Simulation summary

amorphous indium gallium zinc oxide with an atomic ratio of In:Ga:Zn = 1:2:1, O atom (bonded to 1 In and 2 Ga; 2.61 Å from the defect) at an O vacancy (charge +2; the missing O was bonded to 1 In, 1 Ga and 2 Zn; nearest metals Ga at 2.5 Å, In at 2.6 Å, Zn at 2.6 Å, Zn at 3.4 Å and Ga at 3.5 Å)
functional: DFT (r2SCAN)
remark: such values missed their lab check; a learned potential made the glass
C_Q(¹⁷O): 4.88 MHz
quadrupole asymmetry parameter η: 0.15

OH-terminated m-HfO2(-111) (terminal OH: 2.3 nm⁻², bridging OH: 2.3 nm⁻²), C atom (bonded to O and Cr; one of 5 alike) of intact adsorbed Cr(CO)6, adsorbed at a surface density of 0.76 × 10¹⁴ per cm²
functional: PBEsol ΔSCF on r2SCAN+rVV10 geometries
remark: not checked against measurements; a bond of the surface opens; less sure, as electrons probably drifted into a level that the hole pulls down
C 1s core-level shift with respect to the C atom bound to O and Cr in gaseous Cr(CO)6: -1.71 eV

the reaction (CH3)2NNH2* → CH3N(CH2)NH2* + H* on Ru(0001) precovered with 5.9 Cl per nm², 1.02 nm² cell
functional: rev-vdW-DF2
length of the breaking C-H bond in the transition state: 1.46 Å
abs(ν_imag) at the TS, rigid slab: 859 cm-1
q_Bader(ads) at the TS: 0.17 e
E_ZPE(TS) − E_ZPE(IS): -0.13 eV

α-cristobalite SiO2(101) with 4.9 single silanols per nm², reaction O-InMe2* + MeOH → O-InMe(OMe)* + CH4 (co-reactant's ligand exchange; following O-H* + InMe3 → O-InMe2* + CH4; the grafted In is bonded to one O and one OH of the surface), 1.63 nm² cell
functional: r2SCAN+rVV10
position of the slab's highest filled level on the vacuum scale following the reaction and release of any volatile product: -6.48 eV
vacuum-aligned lowest empty level of the slab after reaction and purge of any gaseous product: -1.54 eV
post-step minus pre-step surface dipole moment per cell (outward positive, any released gas excluded): 0.13 e Å

amorphous indium zinc oxide with an atomic In:Zn ratio of 1:2, O atom (neighbours Zn at 1.99 Å (which has 4 O), In at 2.14 Å (6 O), In at 2.17 Å (6 O), In at 2.17 Å (5 O)), pristine structure from quench run 1, 1 eV line broadening, absolute energy scale set by the measured peak of ZnO
functional: r2SCAN with a full core hole
remark: such values missed their lab check; a learned potential made the glass
O K-edge XANES onset energy at σ = 0.25 Mb: 531.81 eV
center of gravity of the O K-edge absorption from 528 to 548 eV: 538.50 eV
photon energy of the 1st of 2 absorption maxima at the oxygen K edge: 534.5 eV
position of the 2nd of 2 oxygen K-edge absorption peaks: 538.5 eV

gas-phase reaction MoCl4(NCMe)2 → MoCl4(NCMe) + MeCN, NCMe: acetonitrile
functional: a collision-limit estimate on PBE0-D3(BJ)
remark: not checked against measurements
log₁₀ of the upper-bound high-pressure-limit rate coefficient in s⁻¹ at 200 °C: 12.3

near-interfacial V_O in an amorphous La2O3/HfO2 bilayer, both layers amorphous, a-HfO2 side, 2.2 Å from interface 2, site with 4 Hf nearest neighbors
functional: HISS
remark: one site in one model; shallow levels aren't counted; the defect moves or rebonds away from this site; a lower structure may be missing
equilibrium charge state for E_F = E_VBM of a-La2O3: 2 e
equilibrium defect charge in the n-type limit, E_F = E_C of amorphous La2O3: -2 e

monolayer SnSSe on monolayer SnSe2, Se-Sn-S from the bottom, in AbC CbA stacking, stacking notation starts at the bottom, capitals mark anions, common in-plane lattice imposed on the layers
functional: optB86b-vdW
remark: not checked against measurements; sensitive to the choice of valence shells
total energy relative to the AbC AcB stacking: 102.42 meV per unit cell
interlayer gap Δz between the interfacial atomic planes: 3.799 Å

SnO2 (amorphous), one Kr atom, at one cell's bottleneck, in a ring of 5 Sn and 5 O atoms, centred 1.56 Å from the nearest atom of the undisturbed glass, closest contact Kr to O 2.45 Å
functional: rev-vdW-DF2 on r2SCAN+rVV10 geometries
remark: not checked against measurements; a learned potential made the glass; bonds of the glass change; a lower path may be missing
permeation barrier (highest point on the lowest-barrier path through the glass, relative to the free gas): 6.03 eV
bottleneck energy of the easiest diffusion path through the glass, relative to the most stable site: 3.14 eV

H:Si(100)-2×1 with both atoms of every dimer singly terminated, reaction Si-H* + Ta(NtBu)(NEt2)3 → Si-Ta(NtBu)(NEt2)2* + HNEt2 (ligand exchange on a hydrogen-ended surface), A_cell = 1.18 nm²
functional: rev-vdW-DF2//r2SCAN+rVV10
remark: not checked against measurements; crowded by its periodic images
E_a (from the adsorbed state): 0.74 eV
energy of the transition state with respect to the infinitely separated reactants: -0.23 eV
reverse energy barrier from the product state before desorption: 0.27 eV

interstitial O near the interface of Hf0.5Zr0.5O2/SiO2 on Si(001), 0.3 Å into the amorphous Hf0.5Zr0.5O2 from interface 2, the first interface of SiO2 with Hf0.5Zr0.5O2, bonded to 1 Hf + 1 O + 1 Zr at charge 0, bonded to 1 Si + 1 Zr at charge -2
functional: hybrid DFT (HSE06)
remark: one site in one model; the defect moves or rebonds away from this site
total spin magnetization in charge state -2: 0.00 Bohr magnetons
nearest-neighbour distance of the O atom (O–Si), q = -2: 1.597 Å
net atomic charge on the O atom from IAO population analysis, charge state -2: -0.90 e

amorphous indium gallium oxide with an atomic In:Ga ratio of 1:5, Ga atom (bonded to 4 O at 1.83 to 1.91 Å) (the higher in coupling of 2 such), melt-quench model no. 5, without defects
functional: DFT (r2SCAN)
remark: such values missed their lab check; a learned potential made the glass
gallium-71 quadrupolar coupling C_Q: 16.8 MHz
quadrupole asymmetry parameter η: 0.86

gaseous Si(OMe)3(Me-amd), name: (N,N'-dimethylacetamidinato)trimethoxysilane
functional: B2GP-PLYP-D3(BJ)//ωB97X-D3(BJ)
remark: not checked against measurements
IP_vert: 8.13 eV
adiabatic IP: 7.51 eV

bare RuO2(110), etch step *OH + *OH → *O + H2O(g) (H2O forming from OH and a neighbouring OH; once the site has reacted with 2 HF), 1.18 nm² cell
functional: RPBE//r2SCAN+rVV10
remark: not checked against measurements; its electronic state is in doubt; other bonds change too; r2SCAN+rVV10's magnetism here may be an artefact; the initial surface may have a lower form
overall reaction energy to the desorbed products: 2.00 eV
ΔE to separated products, best site found: 1.17 eV
reaction energy with the adsorbed products as the final state: 0.69 eV

phosphorus vacancy near the heterointerface of pseudomorphic In0.5Ga0.5As grown on InP(001), 5.2 Å inside the InP layer from interface no. 1, 4-fold In coordination
functional: hybrid DFT (HSE06)
remark: one site in one model; shallow levels aren't counted
stable charge state across the In0.5Ga0.5As band gap: 1 e

α-alumina in R-3c, P(O), charge 0, C2 symmetry, atom: the defect's P, with 4 Al as neighbours
functional: DFT (r2SCAN)
highest local vibrational mode (LVM) frequency with only this atom allowed to move: 595 cm-1
ν̃_E (intermediate-stiffness axis, all other atoms fixed): 499 cm-1
ν̃_E (softest axis, all other atoms fixed): 288 cm-1